Formula; Symmetry; System; Theory; Remark; Result; measured
hexagonal BaAgAs; P6_3/mmc, No. 194; (11-20) surface, 6.8 Å film; DFT (PBEsol); -; surface energy 0.85 J m⁻²; -
monoclinic Sb4S3SeTe2; Pm, No. 6; -; PBE+D3(BJ); -; mean interlayer distance 9.454 Å; -
eta2-AlCu; -; (100) surface, 11.0 Å film; MACE-MPA-0 (machine-learned potential); -; surface energy 1.42 J m⁻²; -
monoclinic Sc3InGaN5; Cm, No. 8; -; PET-OMAD-S (machine-learned potential); -; "G_H 116.0 GPa; VRH Young's modulus 290.9 GPa; highest phonon frequency at q = 0 for the cell used in the calculation 606.2 1/cm; Sc3In2N5–Sc3Ga2N5 mixing energy (C2/m endmembers as reference) 9.065 meV atom⁻¹"; -
alpha-MoTe2; -; two-dimensional (2D) nanosheet, 3 layers; DFT (LDA); -; ionisation energy 4.98 eV; MoTe2 (P63/mmc): ionisation energy = 4.9 eV ((0001) face, photoemission)
hexagonal AlZr; P-6m2, No. 187; (11-20) surface, 10.8 Å film; optB86b-vdW; -; calculated band-gap energy 0.00 eV; bulk AlZr (Cmcm): band gap = 0 eV (metallic, no gap)
Ta6CN2; P312; -; DFT (r2SCAN); -; B_0 296 GPa; -
hexagonal YAuZn4; P6/mmm, No. 191; (11-20) surface, 8.8 Å film; DFT (PBEsol); doubtful: it includes the strain energy of another functional's geometry; surface energy 1.64 J m⁻²; -
Pt2Pd2GeSn; Pmmm; -; DFT (PBE); -; near-Fermi-level density of states (DOS, window half-width ≈ 0.4 eV) 0.313 states/eV per atom; -
monoclinic Bi2InSbS6; Cm, No. 8; two-dimensional (2D) nanosheet, 2 layers; HSE06@PBE; -; calculated smallest direct gap 1.633 eV; -
monoclinic TiNbAl6; C2/m, No. 12; V_Al^{0} (next to 8 Al, 3 Nb and 1 Ti), 24-atom cell; DFT (r2SCAN); -; near-Fermi-level density of states (DOS, window half-width ≈ 0.4 eV) 0.467 states/eV per atom; -
MnTiAsSb; P3m1; (11-20) surface, 7.5 Å film; DFT (PBE); -; calculated band-gap energy 0.00 eV; -